First-principles data

monoclinic NaMnF₄ (P2₁/c)
functional: PBE+U
energy of formation: -2.92 eV per atom

rhombohedral BiSb₃STe₅ (R3m)
functional: LAK
remark: doubtful: it includes the strain energy of another functional's geometry
energy of formation: -0.02 eV per atom

rhombohedral CoNiTe₂ (R-3m)
functional: PET-OMat-S (machine-learned potential)
energy of formation: 0.06 eV per atom

trigonal TaMoSSe₃ (P3m1)
functional: DFT (LDA)
remark: doubtful: it includes the strain energy of another functional's geometry
energy of formation: -0.83 eV per atom

monoclinic In₃AlN₂As₂ (C2)
functional: DFT (PBEsol)
energy of formation: -0.22 eV per atom

wurtzite BeO
functional: SevenNet-0 (machine-learned potential)
energy of formation: -2.77 eV per atom
experimental value: formation enthalpy = -610.9 kJ/mol (hexagonal, 293 K)

monoclinic CdBi₂O₆ (C2/m)
functional: DFT (r2SCAN)
remark: doubtful: it includes the strain energy of another functional's geometry
energy of formation: -0.92 eV per atom

cubic NaAgO (F-43m)
functional: SevenNet-l3i5 (machine-learned potential)
energy of formation: -0.53 eV per atom

cubic RbO (Fm-3m)
functional: WC
energy of formation: -0.60 eV per atom
experimental value: Rb2O2 (Immm): formation enthalpy = -472 kJ/mol (298 K)

In2Ga2P3Sb (P3m1)
functional: rev-vdW-DF2
energy of formation: -0.14 eV per atom

trigonal GeHfO₄ (P312)
functional: LAK
remark: doubtful: it includes the strain energy of another functional's geometry
energy of formation: -2.67 eV per atom

trigonal LiAg₂ (P-3m1)
functional: PET-OMat-S (machine-learned potential)
energy of formation: -0.13 eV per atom